DFT results

Within r2SCAN + harmonic transition-state theory, O migration by the interstitial mechanism in Ni2Al3 (space group P-3m1) (in the fastest direction, within the (001) plane, under 1 bar each of H2O and H2, as if the solution stayed dilute and no compound formed) (remark: not checked against measurements; a lower path may have been missed; reaching this path from the most stable site may cost more; beyond the dilute limit, so only a formal value) is found to have a common logarithm of the permeability coefficient in atoms per metre per second at 100 °C of 11.7, a common logarithm of the permeability coefficient in atoms per metre per second at 400 °C of 15.3 and a common logarithm of the permeability coefficient in atoms per metre per second at 800 °C of 17.2. N at the Ir/SiO2 coincidence phase boundary, (111) plane of Ir against the O-terminated (0001) plane of α-quartz SiO2 (energetically preferred interstitial site, solute coverage of one atom per 0.83 nm², surface unit cells matched 13:4, relative rotation 13.9°, -0.4% and -0.4% strain on SiO2) was studied in r2SCAN meta-GGA (remark: not checked against measurements; an idealized interface, with no sites tried inside the SiO2; the partner has distorted), where its segregation energy relative to an interstitial site in bulk Ir (negative = favorable segregation) equals -2.13 eV. Within optB88-vdW//rev-vdW-DF2, the reaction AlH(CH3)2Br* + ScBr2* → Al(CH3)2Br* + ScHBr2* on Al/Sc-terminated Al3Sc(111) (remark: the same calculation in rev-vdW-DF2 missed its lab check; the saddle is only one stage's, and another may be higher; the barrier may be too low, as DFT didn't follow the whole path; DFT didn't follow the whole path) is found to have an energy barrier measured from the isolated adsorbed reactants of 0.01 eV. Within scalar-relativistic r2SCAN, an isolated F⁰–Cr⁰ atom pair (in the lowest electronic state located) is found to have a HOMO level at 0.125 Å separation of -5.10 eV, a HOMO level at 0.15 Å separation of -4.98 eV, a HOMO level at 0.2 Å separation of -3.46 eV, a HOMO level at 0.25 Å separation of -3.18 eV, a HOMO level at 0.3 Å separation of -3.38 eV and a HOMO level at 0.35 Å separation of -3.73 eV. the reaction Si2H6* → 2 SiH3* on Si-terminated tetragonal MoSi2(112) precovered with 7.3 O per nm² (supercell area of 1.24 nm²) was studied in rev-vdW-DF2 (remark: not checked against measurements; the surface itself rearranges; the layer rearranges into a lower form than its reference; the layer has a lower arrangement that the search missed; may include a further rebuilding of the surface), where its energy change of the surface reaction, each species adsorbed on its own equals -1.60 eV. A Mg–F defect pair (MgSi–FO) in α-quartz silica (space group P3221, no. 154) (C1-symmetric defect with net charge -1) was studied in HSE06 at r2SCAN's lattice, where its F–Si bond length at the defect equals 1.604 Å. gaseous Nb(SiH3)I4 was studied in ωB97X-D3(BJ), where its molecular dipole moment equals 0.71 D. Within HSE06 on r2SCAN+rVV10 geometries, a T-phase (P42/nmc) HfO2 (110) film with 6 layers of metal ions and vacuum on both sides (planes indexed using lattice constants 3.6, 3.6, 5.2 Å, after adsorption of 4 H2O on each face of the 26 Å² cell) (remark: not checked against measurements; some molecules are loosely bound and turn easily; sensitive to the arrangement of H; the k-mesh can miss a band edge) is found to have a bulk-referenced electron affinity (average of the two surfaces) of 1.10 eV. An O atom (bonded to 1 In, 2 Ga and 1 Zn; 3.75 Å from the defect) at interstitial H (charge -1; as a hydroxyl; nearest metals Ga at 2.5 Å, Ga at 2.7 Å, In at 2.8 Å, Ga at 3.2 Å and Zn at 3.2 Å) in glassy InGaZnO4 was studied in LAK on r2SCAN geometries (remark: such values missed their lab check; a learned potential made the glass; it may ionize in a larger cell; metals trap two of the electrons, and in HSE06 such forms are almost never as stable as charge +1; includes a lasting rearrangement of the glass), where its ¹⁷O NMR quadrupolar coupling parameter C_Q equals 3.07 MHz. an adatom of O on free-standing monolayer WS2 (2H) under 2% biaxial tension was studied in HSE06 hybrid DFT, where its thermodynamically stable charge state with the Fermi level at mid-gap equals 0.00 e and its single stable charge state equals 0.00 e. An O atom (bonded to 1 Ga and 2 Zn; 2.77 Å from the defect) at interstitial H (charge -1; as H on metal; nearest metals Zn at 1.6 Å, Zn at 1.7 Å, Zn at 2.9 Å, Ga at 3.0 Å and Zn at 3.2 Å) in a-GaZnO (Ga:Zn = 1:2) was studied in LAK on r2SCAN geometries (remark: such values missed their lab check; a learned potential made the glass; usually not the lowest form at this charge), where its ¹⁷O NMR quadrupolar coupling parameter C_Q equals -2.38 MHz. the gas-phase reaction HfCpCl3 + SiH3OH → Hf(OSiH3)Cl3 + CpH (second reactant: a molecular model of a lone silanol, in its smallest model; surface modeled: silica) was studied in PBE0-D3(BJ)//ωB97X-D3(BJ) (remark: not checked against measurements), where its enthalpic barrier at 298 K from infinitely separated reactants along the singlet reaction path equals 59.0 kJ mol⁻¹. Within r2SCAN-D4//ωB97X-D3(BJ), gaseous NiS (name: nickel monosulfide) (remark: not checked against measurements; the double hybrid and the other functionals disagree; a ground state's spin is unsure; an electronic state is unsure; not a one-electron transition, so may not be a spectrum's first strong band) is found to have a vertical detachment energy (VDE) of the anion of 1.68 eV. Within r2SCAN+rVV10, the reaction O-H* + MoOCl4 → O-MoOCl3* + HCl on TiN(111), with a full layer of O in the places of the next N, and H on one O in three (0.93 nm² cell) is found to have a net Bader charge of the reacting H atom at the TS of 0.35 e, a net Bader charge of the reacting Mo atom at the TS of 2.23 e and a net Bader charge of the reacting Cl atom at the TS of -0.34 e. the Mo vacancy on Si-terminated A15 Mo3Si(110) (bulk-terminated, minimum-surface-energy termination) was studied in DFT (PBEsol) (remark: not checked against measurements), where its E_form^eff (T = 300 °C, vs. bulk crystal at exact stoichiometry) equals 1.75 eV. Within r2SCAN+rVV10, (2,4-dimethylpentadienyl)(ethylcyclopentadienyl)ruthenium adsorbed on a full inhibitor layer of butylphosphonic acid (bound by BuPO3H2 → PC4H10O3* + ½ H2; 5.7 per nm²) on bare (0001) face of ruthenium (surface cell area 1.57 nm²) (remark: the reference layer relaxed to a lower form) is found to have a d_min(C_molecule–H_inhibitor) of 2.65 Å, a vertical position of the precursor's Ru atom relative to the topmost non-hydrogen atom of the unperturbed layer, positive above of 3.0 Å and a net charge of the adsorbed molecule by Bader charge analysis of 0.00 e. The initial uptake of SiH4 with no inhibitor on bare Si0.5Ge0.5(100), with buckled dimers (p(2×2)) versus amorphous SiO2 with 4.1 OH per nm² (precursor at 10 Pa) was studied in transition-state theory on optB88-vdW//r2SCAN+rVV10 (no better than guessing on published processes) (remark: r2SCAN+rVV10 missed its lab check on sticking probabilities; first steps on ideal surfaces, not a film's selectivity; one patch of a glass that a learned potential made; the limits are for a further step that takes 1 s or no time; the slab has a lower form; this approach missed its lab check on selectivity), where its lower bound on log₁₀ of the uptake rate on bare SiGe relative to that on SiO2 (T = 500 °C) equals 5.2, its lower bound on log₁₀ of the uptake rate on bare SiGe relative to that on SiO2 (T = 600 °C) equals 3.3, its log10 uptake rate ratio (bare SiGe over SiO2, 500 °C, upper bound) equals 6.3 and its log10 uptake rate ratio (bare SiGe over SiO2, 600 °C, upper bound) equals 5.6. Ti on Si's site next to a vacancy of C in 4H-SiC (space group P63mc) (on the hexagonal site of C and the quasi-cubic site of Si, net spin 1 μB at charge +1 and 0 μB at charge 0) was studied in HSE06 hybrid DFT (remark: the spin is unsure; such energies were too low in their lab check), where its vertical optical emission energy, conduction band to defect, charge +1 before capture equals 1.34 eV, its vertical optical ionization energy, electron to the conduction band, initial charge state 0 equals 2.25 eV, its vertical optical emission energy, defect to valence band, charge 0 before capture equals 0.89 eV and its vertical photoionization energy for hole emission from charge state +1 equals 1.80 eV. Within r2SCAN+rVV10, the etch step *ReO3 + *Cl → ReO3Cl(g) (the Re is an adatom, and takes Cl from the terrace) on Re(0001) whose terrace holds 3.8 Cl atoms per nm² (1.05 nm² supercell) (remark: not checked against measurements) is found to have an E(adsorbed product, lowest form found) − E(reactant state) of 0.89 eV. Within ωB97M-V//ωB97X-D3(BJ), gaseous CoClBr2 (name: dibromochlorocobalt) (remark: not a one-electron transition, so may not be a spectrum's first strong band) is found to have an energy change of the anion on relaxation from the neutral geometry of -0.35 eV. Within HSE06 (partly with r2SCAN force constants) + T-matrix and Boltzmann transport, Cr substituting for Al (CrAl) in sapphire (alumina) (1×10^20 uncharged defects per cm³, each with 3 unpaired electrons, mean over directions) (remark: the same calculation in r2SCAN missed its lab check; leaves out scattering by the defect's spin or reorientation) is found to have a phonon thermal conductivity at 300 K with mean free paths limited to 20 nm by boundary scattering of 12.3 W/m·K, a phonon thermal conductivity at 300 K with mean free paths limited to 100 nm by boundary scattering of 20.5 W/m·K and a phonon thermal conductivity at 300 K with mean free paths limited to 1000 nm by boundary scattering of 30.0 W/m·K. Within RPBE//rev-vdW-DF2, the reaction cyclo[CH(SiH3)CHCHCHCH]* → (Cp)* + SiH3* on Si-terminated TaSi2(10-12) is found to have a transition-state energy relative to the gas-phase reactant of 0.29 eV. the Ag(111)/wz-AlN(0001)/Ag(111) heterostructure under short-circuit conditions (film: 8 cation layers, single domain, electrodes: FCC Ag strained to film, interfaces: abrupt, layer numbering: ascending in the direction of P) was studied in r2SCAN+rVV10 (remark: not checked against measurements; the electrode is strained by up to 5.3%; an electrode reconstructed), where its local density of states at the Fermi energy in cation plane 7 equals 0.0032 per eV per cation and its local density of states at the Fermi energy in cation plane 8 equals 0.025 per eV per cation. sudburyite (palladium antimonide) (crystal structure from r2SCAN) was studied in HSE06 + Boltzmann transport with a constant mean free path (remark: the same calculation in r2SCAN missed its lab check), where its Hall carrier density at 295 K from the absolute value of the average Hall coefficient equals 6.54 ×10²² cm⁻³ and its Hall mobility per nm of mean free path at 295 K equals 0.928 cm²/(V s). The reaction SiH2Cl2(g) → SiH2Cl* + Cl* (dissociative adsorption) at two bonded surface atoms (bare Si and bare Si) on otherwise hydrogen-covered silicon (110) surface (1.25 nm² supercell) was studied in transition-state theory on HSE06-D3(BJ)//r2SCAN+rVV10 with a CCSD(T) cluster correction (remark: r2SCAN+rVV10 missed its lab check on barriers), where its log10 of the rate in s⁻¹ per unoccupied site for gas-phase reactant at 1 Torr crossing the barrier at 400 °C equals 2.4, its log10 of the rate in s⁻¹ per unoccupied site for gas-phase reactant at 1 Torr crossing the barrier at 600 °C equals 2.1, its log10 of the rate in s⁻¹ per unoccupied site for gas-phase reactant at 1 Torr crossing the barrier at 800 °C equals 2.0, its log10 of the rate in s⁻¹ per unoccupied site for gas-phase reactant at 1 Torr crossing the barrier at 1000 °C equals 1.9, its log10 k (s⁻¹) for barrier crossing from the adsorbed state, 400 °C equals 10.9 and its log10 k (s⁻¹) for barrier crossing from the adsorbed state, 600 °C equals 11.1. Within r2SCAN + Landauer transport, the bcc Ta(110)–hcp Ru(0001) contact (mean of 3 small samples, listed from the bottom up, matched at 9:11 surface cells, strained by up to 0.1%, each crystal's close-packed rows turned from the last one's by 5°, with about 50% of the atoms exchanged at random between the two interfacial planes) (remark: this method missed its lab check on sharp joins of pure metals; the mixing is imposed, and needn't be stable; may not be converged) is found to have an area-specific resistance of 1.02 fΩ m². gaseous GeH3(SMe) (name: (methanethiolato)germane) was studied in B2GP-PLYP-D3(BJ)//ωB97X-D3(BJ) (remark: not checked against measurements), where its vertical IE equals 8.94 eV and its adiabatic ionization energy equals 8.66 eV. Within r2SCAN+rVV10, the reaction Si-C + CH3OH → Si-OCH3 + H-C of one molecule with one Si-C bond in Si36N22C28H54 model of a-SiCN:H at 39 at% H (unreacted molecule beside one 1.92 Å bond chosen for a low-energy saddle point, where the attacked Si has 2 N and 2 C neighbours and the leaving C has 1 H and 3 Si, its other bonds lying at 93°, 102° and 146° to this one) (remark: the glass is a bond-switching model) is found to have a Si(attacked)–C(leaving) distance of 1.92 Å, an internuclear distance r between the attacked silicon and the oxygen of the attacking molecule of 3.59 Å, a separation between the incoming molecule's O and the transferred H of 0.97 Å and a d(C_leaving–H_transferred) of 3.93 Å. Within r2SCAN+rVV10, H2S adsorbed on the clean β-Si3N4(0001) surface (0.67 intact molecules per nm²) (remark: the surface is metastable, as it has a lower form; at best metastable, as a reacted form is lower in r2SCAN+rVV10) is found to have a sum of the net atomic Bader charges over the adsorbate of 0.05 e and a vacuum level shift ΔE_vac due to adsorption of -0.68 eV. An O atom (bonded to 1 In, 1 Ga and 2 Zn; 3.29 Å from the defect) at an O vacancy (charge +2; the missing O was bonded to 1 In, 1 Ga and 2 Zn; nearest metals In at 2.2 Å, Zn at 2.6 Å, Zn at 2.8 Å, Ga at 2.9 Å and Zn at 3.0 Å) in In-Ga-Zn oxide (amorphous, 5:1:6 metal atomic ratio) was studied in LAK on r2SCAN geometries (remark: such values missed their lab check; a learned potential made the glass; the structure isn't a minimum in HSE06; the sign means little, as η is near 1), where its ¹⁷O NMR quadrupolar coupling parameter C_Q equals -3.07 MHz. the gas-phase reaction Ti(NMe2)4 + NH3 → Ti(NH2)(NMe2)3 + HNMe2 was studied in transition-state theory on PBE0-D3(BJ) (remark: not checked against measurements; the barrier from the reactants' complex may be much higher), where its common logarithm of the pseudo-unimolecular rate constant in s⁻¹ at 200 °C with the co-reactant at 100 Pa equals -3.2, its common logarithm of the pseudo-unimolecular rate constant in s⁻¹ at 300 °C with the co-reactant at 100 Pa equals -2.2 and its common logarithm of the pseudo-unimolecular rate constant in s⁻¹ at 400 °C with the co-reactant at 100 Pa equals -1.4. Within rev-vdW-DF2//r2SCAN+rVV10, initially bare Cu(111), after adsorbing 6.1 O per nm² (0.66 nm² cell) (remark: r2SCAN+rVV10 missed its lab check on level shifts) is found to have a work function Φ of 6.51 eV and a work function change relative to the unmodified surface of 1.45 eV.